Simulation summary

TaTi₅N₆ (C2/m) | r2SCAN | Drude plasma frequency 7.57 eV | rms electron group velocity at E_F 7.13 ×10⁵ m/s | ρλ 6.36 ×10⁻¹⁶ Ω m² | ħω_p,min 7.37 eV | max. plasma freq. 7.74 eV | ρ × λ (best axis) 6.11 ×10⁻¹⁶ Ω m²
Zr(HPO₄)₂·H₂O (P2₁/c) | r2SCAN+rVV10 | hole density-of-states effective mass 9.9 mₑ | effective density of states for holes at T = 300 K 7.8e+20 per cm³ | E(VB) − E(VB−1) 0.00 eV
MnBa₂Si₂O₇ (C2/c) | r2SCAN+U | bulk modulus divided by modulus of rigidity 2.56 | longitudinal sound velocity v_L 5.14 km s⁻¹ | transverse sound velocity 2.60 km s⁻¹ | average elastic wave velocity v_m 2.92 km s⁻¹ | Debye temperature 350 K | minimum phonon thermal conductivity 0.93 W m⁻¹ K⁻¹
Sn₂NaRbBr₆ (R3) | r2SCAN+rVV10 | E_above_hull 64 meV/atom | E_coh 3.00 eV/atom | mass per unit volume 3.87 g/cc | E_form (SOC) -1.217 eV/atom